At the PBEsol on r2SCAN+rVV10 geometries level, the Al(001)/P4mm-BaTiO$_{3}$(001)/Al(001) junction in short circuit (17 cation planes thick, ending in BaO, fcc Al strained to fit the film, abrupt single-domain model) (remark: the same calculation in HSE06 missed its lab check; an electrode reconstructed; sensitive to spin; carriers spilled into the film in r2SCAN+rVV10, so barriers and fields reflect a pinned band edge, not the interface; rough, as the potential in the film isn't linear) shows an electron barrier (interface that the polarization points away from) of -0.41 eV, an electron barrier (interface that the polarization points toward) of -0.42 eV, a hole barrier (interface that the polarization points away from) of 2.18 eV and a hole barrier (interface that the polarization points toward) of 2.20 eV. According to r2SCAN+rVV10, the etch step *Ir + *OH + HF(g) → *Ir-F + H2O(g) (HF turning OH into H2O; once the site has reacted with 1 HF) on Ir(111), with a quarter layer of O in fcc hollows (2×2) (1.02 nm² cell) has a length of the new Ir-F bond in the product of 1.94 Å.